Calculated properties

With BEEF-vdW on rescaled rev-vdW-DF2 geometries, we obtain for the Ag_Si defect 2.1 Å beneath the Sc-terminated (010) surface of ScSi (lattice constants c < a < b) (remark: the same calculation in rev-vdW-DF2 missed its lab check on pure metals) a substitution energy E_sub (Ag on the Si site, elemental solid reference states) of 1.78 eV and a segregation energy E_seg with respect to the same type of site at a depth of 5.4 Å (negative if this site is favoured) of -0.20 eV.
Calculations on a hydrogen interstitial next to carbon at the aluminum position in alpha-Al2O3 (lowest-energy configuration for each charge state) with DD-r²SCAN (remark: depends on the cell's size; not checked against measurements) yield a lowest of the three principal elastic dipole components, charge +2, Fermi level pinned to the VBM (positive = lattice dilation) of -2.7 eV, an intermediate principal value of the elastic dipole tensor (positive = expansive) for charge state +2, Fermi level at the VBM of 0.8 eV and a largest principal value of the elastic dipole tensor in charge state +2 with the Fermi level at the VBM (positive for lattice expansion) of 34.1 eV.
Calculations on cubic AuAl2 (space group Fm-3m) (CaF2-type, under pure shear stress on (001) along [110]) with r²SCAN (remark: past the first instability in r2SCAN) yield an ε⊥ (normal to the slip plane) at shear strain γ = 28% of -3.4 %.
With LAK on r²SCAN geometries, we obtain for a Ga atom (bonded to 4 O; 2.39 Å from the defect) at interstitial H (charge -1; as H on metal; nearest metals Ga at 1.5 Å, Ga at 2.4 Å, Ga at 2.6 Å, Ga at 3.0 Å and Ga at 3.1 Å) in amorphous GaZnO_x (Ga/Zn = 5/1) (remark: such values missed their lab check; a learned potential made the glass; usually not the lowest form at this charge) a ⁷¹Ga NMR quadrupolar coupling parameter C_Q of -10.0 MHz.